Calculated properties

## wurtzite zinc oxide (#186), N at the O position, q = -1
r2SCAN results
remark: such values missed their lab check, which had only other elements
initial-state Zn 2p core-level shift (CLS) in binding energy vs. pristine bulk, mean over 4 atoms 1.9 Å from the defect centre: -0.67 eV
defect-induced change in the 2p binding energy of one zinc atom 3.2 Å from the center of the defect (initial-state model, relative to the perfect crystal): -0.42 eV